monoclinic (P21/c) Hf0.5Zr0.5O2 with Gd on 6.25% of the cation sites and F on 3.12% of the anion sites (stress-free, one quasi-random Hf15Zr15Gd2O62F2 cell) was studied in r2SCAN, where its mean static permittivity (at fixed strain) equals 18.7, its lowest principal static permittivity (at fixed strain) equals 15.7, its middle principal static permittivity (at fixed strain) equals 19.3 and its highest principal static permittivity (at fixed strain) equals 21.0.

tetragonal (P42/nmc) Hf0.5Zr0.5O2 with Er on 6.25% of the cation sites and compensating vacancies on 1.56% of the O sites (clamped to the polar phase's (111) plane at -2% biaxial strain, in its own lowest orientation, one quasi-random Hf15Zr15Er2O63 cell) was studied in r2SCAN+rVV10 (remark: this method missed its lab check; the tetragonal cell is distorted, and is tetragonal only on average), where its mean static permittivity (at fixed strain) equals 33.3, its static permittivity normal to the film (at fixed strain, with its fourfold axis at about 55° to the film's normal) equals 37.8, its lowest principal static permittivity (at fixed strain) equals 19.7, its middle principal static permittivity (at fixed strain) equals 34.8 and its highest principal static permittivity (at fixed strain) equals 45.4.

Pr-substituted m-phase HfO₂ (P21/c) with a Pr cation fraction of 12.5% and a compensating O-vacancy fraction of 3.12% (unstressed, disorder represented by a single Hf₂₈Pr₄O₆₂ quasirandom cell) was studied in PBEsol, where its mean static permittivity (at fixed strain) equals 18.8, its lowest principal static permittivity (at fixed strain) equals 16.2, its middle principal static permittivity (at fixed strain) equals 19.3 and its highest principal static permittivity (at fixed strain) equals 21.0.

Al-substituted polar orthorhombic HfO₂ with Al on 12.5% of cation sites and 3.12% of the O sites vacant to compensate it ((111) film, -2% biaxial strain, one Hf₂₈Al₄O₆₂ SQS) was studied in r2SCAN+rVV10 (remark: not checked against measurements; a more distorted form of the stress-free polar phase is lower), where its mean static permittivity (at fixed strain) equals 22.7, its static permittivity normal to the film (at fixed strain) equals 25.8, its mean optical permittivity equals 4.53, its static permittivity along the long axis a (at fixed strain) equals 17.6, its static permittivity along b (at fixed strain) equals 23.0 and its static permittivity along the polar axis c (at fixed strain) equals 27.6.

Within PBEsol, Si-doped t-HfO₂ (P42/nmc, 6.25% Si on cation sites) (epitaxially strained to the (001) plane of the polar phase at -1% biaxial strain, in its own lowest-energy orientation, single Hf₃₀Si₂O₆₄ SQS) (remark: the same calculation in r2SCAN+rVV10 missed its lab check; the tetragonal cell is distorted, and is tetragonal only on average) is found to have a mean static permittivity (at fixed strain) of 33.1, a static permittivity normal to the film (at fixed strain, with its fourfold axis in the film's plane) of 34.9, a lowest principal static permittivity (at fixed strain) of 19.9, a middle principal static permittivity (at fixed strain) of 34.8 and a highest principal static permittivity (at fixed strain) of 44.6.

HfO₂ in the tetragonal P42/nmc structure with Mg replacing 3.12% of the cations, charge-balanced by vacancies on 1.56% of the O sites (epitaxially strained to the (001) plane of the polar phase at +1% biaxial strain, in its own lowest-energy orientation, single Hf₃₁MgO₆₃ SQS) was studied in PBEsol (remark: the same calculation in r2SCAN+rVV10 missed its lab check; the tetragonal cell is distorted, and is tetragonal only on average), where its mean static permittivity (at fixed strain) equals 29.1, its static permittivity normal to the film (at fixed strain, with its fourfold axis in the film's plane) equals 32.1, its lowest principal static permittivity (at fixed strain) equals 21.2, its middle principal static permittivity (at fixed strain) equals 29.5 and its highest principal static permittivity (at fixed strain) equals 36.6.

a (100) superlattice of rutile TiO2 and GeO2 (5 and 1 cation planes in turn, stress-free, space group P2/m, the ideal rutile cell's axes, single domain at 0 K and fixed strain) was studied in LDA (remark: the same calculation in r2SCAN+rVV10 missed its lab check; undoped rutile TiO2 comes out much too soft), where its mean static permittivity equals 121, its static permittivity normal to the layers equals 62.4, its static permittivity along a equals 62.4, its static permittivity along b equals 82.4 and its static permittivity along c equals 218.

N-doped m-HfO₂ (P21/c), 3.12% of anion sites substituted, with 1.56% compensating O vacancies (fully relaxed Hf₃₂O₆₁N₂ supercell) was studied in LDA, where its mean static permittivity (at fixed strain) equals 17.4, its lowest principal static permittivity (at fixed strain) equals 14.7, its middle principal static permittivity (at fixed strain) equals 18.2 and its highest principal static permittivity (at fixed strain) equals 19.4.

Within r2SCAN+rVV10, monoclinic (P21/c) ZrO2 with Ga on 12.5% of the cation sites and compensating vacancies on 3.12% of the O sites (clamped to the polar phase's (111) plane at -2% biaxial strain, in its own lowest orientation, one quasi-random Zr28Ga4O62 cell) (remark: not checked against measurements; the monoclinic phase is strongly distorted) is found to have a mean static permittivity (at fixed strain) of 22.8, a static permittivity normal to the film (at fixed strain, with its long axis at about 55° to the film's normal, its twofold axis at about 55° to the film's normal and the normal within its acute angle) of 20.9, a mean optical permittivity of 4.72, a lowest principal static permittivity (at fixed strain) of 16.9, a middle principal static permittivity (at fixed strain) of 21.4 and a highest principal static permittivity (at fixed strain) of 30.1.

Within r2SCAN+rVV10, N-doped m-HfO₂ (P21/c), 6.25% of anion sites substituted, with 3.12% compensating O vacancies (fully relaxed Hf₃₂O₅₈N₄ supercell) is found to have a mean static permittivity (at fixed strain) of 17.2, a lowest principal static permittivity (at fixed strain) of 15.0, a middle principal static permittivity (at fixed strain) of 18.0 and a highest principal static permittivity (at fixed strain) of 18.6.

ZrO₂:Si,Ti (6.25 and 6.25 cat%, respectively) in the monoclinic P21/c phase (unstressed, disorder represented by a single Zr₂₈Si₂Ti₂O₆₄ quasirandom cell) was studied in HSE06 (remark: the monoclinic phase is strongly distorted), where its mean static permittivity (at fixed strain) equals 20.3, its lowest principal static permittivity (at fixed strain) equals 17.1, its middle principal static permittivity (at fixed strain) equals 21.0 and its highest principal static permittivity (at fixed strain) equals 22.9.

Within PBEsol, tetragonal Hf₀.₅Zr₀.₅O₂:Sc,Ta (P42/nmc, 3.12% Sc and 3.12% Ta relative to all cations) (unstressed, disorder represented by a single Hf₁₅Zr₁₅ScTaO₆₄ quasirandom cell) (remark: the same calculation in r2SCAN+rVV10 missed its lab check; functionals disagree widely) is found to have a mean static permittivity (at fixed strain) of 92.1, a lowest principal static permittivity (at fixed strain) of 19.1, a middle principal static permittivity (at fixed strain) of 114.4 and a highest principal static permittivity (at fixed strain) of 142.8.

Within r2SCAN+rVV10, monoclinic (P21/c) ZrO2 with Si on 12.5% of the cation sites, with the dopants filling adjacent cation planes in turn, normal to the polar phase's a axis (stress-free, Zr28Si4O64 cell) (remark: the monoclinic phase is strongly distorted) is found to have a mean static permittivity (at fixed strain) of 19.4, a lowest principal static permittivity (at fixed strain) of 15.7, a middle principal static permittivity (at fixed strain) of 20.5 and a highest principal static permittivity (at fixed strain) of 21.8.

Within LDA, Pb/F co-substituted anatase TiO₂ with 1 Pb on the Ti sublattice and 2 F on the O sublattice per 8 f.u. (lowest-energy arrangement identified, zero stress, space group P-42m, ideal anatase setting with a ≤ b, monodomain, clamped (constant-strain) response at 0 K) (remark: the same calculation in r2SCAN+rVV10 missed its lab check) is found to have a mean static permittivity of 36.3, a static permittivity along a of 42.1, a static permittivity along b of 42.1 and a static permittivity along c of 24.8.

Within r2SCAN+rVV10, HfO₂ in the tetragonal P42/nmc structure with Cr replacing 12.5% of the cations, charge-balanced by vacancies on 3.12% of the O sites (unstressed, disorder represented by a single Hf₂₈Cr₄O₆₂ quasirandom cell) (remark: this method missed its lab check; the tetragonal cell is distorted, and is tetragonal only on average) is found to have a mean static permittivity (at fixed strain) of 24.3, a lowest principal static permittivity (at fixed strain) of 20.3, a middle principal static permittivity (at fixed strain) of 25.8 and a highest principal static permittivity (at fixed strain) of 26.7.

Hf₀.₅Zr₀.₅O₂ in the tetragonal P42/nmc structure with Ga replacing 6.25% of the cations, charge-balanced by vacancies on 1.56% of the O sites (epitaxially strained to the (111) plane of the polar phase at +3% biaxial strain, in its own lowest-energy orientation, single Hf₁₅Zr₁₅Ga₂O₆₃ SQS) was studied in LDA (remark: the same calculation in r2SCAN+rVV10 missed its lab check; the tetragonal cell is distorted, and is tetragonal only on average), where its mean static permittivity (at fixed strain) equals 40.6, its static permittivity normal to the film (at fixed strain, with its fourfold axis at about 55° to the film's normal) equals 30.5, its lowest principal static permittivity (at fixed strain) equals 19.2, its middle principal static permittivity (at fixed strain) equals 35.1 and its highest principal static permittivity (at fixed strain) equals 67.6.

Sc-substituted polar orthorhombic Hf₀.₅Zr₀.₅O₂ with Sc on 6.25% of cation sites and 1.56% of the O sites vacant to compensate it ((001) film, -1% biaxial strain, one Hf₁₅Zr₁₅Sc₂O₆₃ SQS) was studied in PBEsol (remark: not checked against measurements), where its mean static permittivity (at fixed strain) equals 23.2, its static permittivity normal to the film (at fixed strain) equals 24.8, its mean optical permittivity equals 5.28, its static permittivity along the long axis a (at fixed strain) equals 20.3, its static permittivity along b (at fixed strain) equals 24.4 and its static permittivity along the polar axis c (at fixed strain) equals 24.8.

Within r2SCAN+rVV10, La-substituted polar orthorhombic HfO₂ with La on 18.8% of cation sites and 4.69% of the O sites vacant to compensate it (unstressed, disorder represented by a single Hf₂₆La₆O₆₁ quasirandom cell) (remark: the polar phase is strongly distorted) is found to have a mean static permittivity (at fixed strain) of 23.4, a static permittivity along the long axis a (at fixed strain) of 22.6, a static permittivity along b (at fixed strain) of 22.7 and a static permittivity along the polar axis c (at fixed strain) of 24.9.

Within PBEsol, Nd-substituted m-phase HfO₂ (P21/c) with a Nd cation fraction of 6.25% and a compensating O-vacancy fraction of 1.56% (epitaxially strained to the (111) plane of the polar phase at +2% biaxial strain, in its own lowest-energy orientation, single Hf₃₀Nd₂O₆₃ SQS) (remark: not checked against measurements) is found to have a mean static permittivity (at fixed strain) of 19.7, a static permittivity normal to the film (at fixed strain, with its long axis at about 55° to the film's normal, its twofold axis at about 55° to the film's normal and the normal within its obtuse angle) of 20.2, a mean optical permittivity of 5.08, a lowest principal static permittivity (at fixed strain) of 16.6, a middle principal static permittivity (at fixed strain) of 20.5 and a highest principal static permittivity (at fixed strain) of 21.9.

Within r2SCAN+rVV10 with PBEsol's Born charges and ε∞, anatase TiO₂:Sc,W (2 Sc and 1 W at Ti sites, 16-formula-unit cell) (lowest-energy arrangement identified, zero stress, space group P-4m2, ideal anatase setting with a ≤ b, monodomain, clamped (constant-strain) response at 0 K) (remark: this method missed its lab check; a very soft mode makes the permittivity uncertain along one axis; functionals give different space groups) is found to have a mean static permittivity of 123, a static permittivity along a of 173, a static permittivity along b of 173 and a static permittivity along c of 23.4.

Within r2SCAN+rVV10 with PBEsol's Born charges and ε∞, a rutile TiO₂ supercell (8 formula units) containing 1 oxygen vacancy and 2 Al substituting for Ti (lowest-energy ordering sampled, (100) thin film, biaxial misfit strain of +2%, P1 structure, undistorted rutile axes, clamped single domain at 0 K) (remark: this method missed its lab check; undoped rutile TiO2 comes out much too soft) is found to have a mean static permittivity of 48.9, a static permittivity normal to the film of 28.1, a static permittivity along a of 28.1, a static permittivity along b of 30.8 and a static permittivity along c of 87.6.

Within LDA, ZrO₂:Y,Nb (3.12 and 3.12 cat%, respectively) in the monoclinic P21/c phase (unstressed, disorder represented by a single Zr₃₀YNbO₆₄ quasirandom cell) is found to have a mean static permittivity (at fixed strain) of 19.8, a lowest principal static permittivity (at fixed strain) of 16.1, a middle principal static permittivity (at fixed strain) of 20.7 and a highest principal static permittivity (at fixed strain) of 22.7.

Within PBEsol, polar orthorhombic (Pca21) HfO2 with Ti on 12.5% of the cation sites ((001) film at +2% biaxial strain, one quasi-random Hf28Ti4O64 cell) (remark: not checked against measurements) is found to have a mean static permittivity (at fixed strain) of 33.1, a static permittivity normal to the film (at fixed strain) of 34.2, a mean optical permittivity of 5.39, a static permittivity along the long axis a (at fixed strain) of 25.1, a static permittivity along b (at fixed strain) of 40.2 and a static permittivity along the polar axis c (at fixed strain) of 34.2.

Within r2SCAN, tetragonal (P42/nmc) Hf0.5Zr0.5O2 with C on 3.12% of the cation sites (stress-free, one quasi-random Zr16Hf15CO64 cell) (remark: the same calculation in r2SCAN+rVV10 missed its lab check; the tetragonal cell is distorted, and is tetragonal only on average) is found to have a mean static permittivity (at fixed strain) of 34.7, a lowest principal static permittivity (at fixed strain) of 20.2, a middle principal static permittivity (at fixed strain) of 36.8 and a highest principal static permittivity (at fixed strain) of 47.2.

tetragonal (P42/nmc) ZrO2 with Si on 18.8% of the cation sites (stress-free, one quasi-random Zr26Si6O64 cell) was studied in LDA (remark: the same calculation in r2SCAN+rVV10 missed its lab check; the tetragonal cell is distorted, and is tetragonal only on average), where its mean static permittivity (at fixed strain) equals 26.2, its lowest principal static permittivity (at fixed strain) equals 20.4, its middle principal static permittivity (at fixed strain) equals 25.3 and its highest principal static permittivity (at fixed strain) equals 32.8.

Within PBEsol, polar orthorhombic (Pca21) HfO₂ with Nb on 3.12% of the cation sites and N on 1.56% of the anion sites (unstressed, disorder represented by a single Hf₃₁NbO₆₃N quasirandom cell) is found to have a mean static permittivity (at fixed strain) of 22.9, a static permittivity along the long axis a (at fixed strain) of 20.2, a static permittivity along b (at fixed strain) of 25.4 and a static permittivity along the polar axis c (at fixed strain) of 23.2.

tetragonal (P42/nmc) HfO2 with Zr on 75% of the cation sites, with the dopants filling adjacent cation planes in turn, normal to the polar phase's a axis (stress-free, Zr24Hf8O64 cell) was studied in PBEsol (remark: the same calculation in r2SCAN+rVV10 missed its lab check; functionals disagree widely), where its mean static permittivity (at fixed strain) equals 58.9, its lowest principal static permittivity (at fixed strain) equals 19.1, its middle principal static permittivity (at fixed strain) equals 77.6 and its highest principal static permittivity (at fixed strain) equals 79.9.

P:HfO₂, tetragonal P42/nmc, 12.5% cation-site substitution with 3.12% cation-site vacancies as charge compensation (unstressed, disorder represented by a single Hf₂₇P₄O₆₄ quasirandom cell) was studied in LDA (remark: the same calculation in r2SCAN+rVV10 missed its lab check; the tetragonal cell is distorted, and is tetragonal only on average), where its mean static permittivity (at fixed strain) equals 26.4, its lowest principal static permittivity (at fixed strain) equals 18.1, its middle principal static permittivity (at fixed strain) equals 28.9 and its highest principal static permittivity (at fixed strain) equals 32.4.

Within LDA, TiO₂ in the rutile structure (monodomain epitaxial (111) film, misfit strain -1%, C2/m symmetry, a ≤ b in the ideal rutile setting, at 0 K and constant strain) (remark: the same calculation in r2SCAN+rVV10 missed its lab check; functionals disagree over twofold along one direction; undoped rutile TiO2 comes out much too soft) is found to have a mean static permittivity of 199, a static permittivity normal to the film of 286, a static permittivity along a of 172, a static permittivity along b of 172 and a static permittivity along c of 254.

Within r2SCAN+rVV10 with PBEsol's Born charges and ε∞, TiO₂ in the rutile structure ((001) film clamped to the lattice of MoO2, space group I-4, the ideal rutile cell's axes a ≤ b, single domain at 0 K and fixed strain) (remark: this method missed its lab check; undoped rutile TiO2 comes out much too soft) is found to have a mean static permittivity of 61.6, a static permittivity normal to the film of 88.9, a static permittivity along a of 47.9, a static permittivity along b of 47.9 and a static permittivity along c of 88.9.

dual cation-doped m-HfO₂ (P21/c) with Y on 6.25% and Si on 3.12% of cation sites and charge-compensating vacancies on 1.56% of O sites (unstressed, disorder represented by a single Hf₂₉Y₂SiO₆₃ quasirandom cell) was studied in PBEsol, where its mean static permittivity (at fixed strain) equals 18.1, its lowest principal static permittivity (at fixed strain) equals 15.4, its middle principal static permittivity (at fixed strain) equals 18.1 and its highest principal static permittivity (at fixed strain) equals 20.7.

Y-substituted m-phase Hf₀.₅Zr₀.₅O₂ (P21/c) with an Y cation fraction of 6.25% and a compensating O-vacancy fraction of 1.56% (epitaxially strained to the (001) plane of the polar phase at +1% biaxial strain, in its own lowest-energy orientation, single Hf₁₅Zr₁₅Y₂O₆₃ SQS) was studied in r2SCAN (remark: not checked against measurements), where its mean static permittivity (at fixed strain) equals 19.2, its static permittivity normal to the film (at fixed strain, with its long axis along the film's normal and its twofold axis in the film's plane) equals 16.4, its mean optical permittivity equals 4.63, its lowest principal static permittivity (at fixed strain) equals 16.1, its middle principal static permittivity (at fixed strain) equals 20.5 and its highest principal static permittivity (at fixed strain) equals 21.0.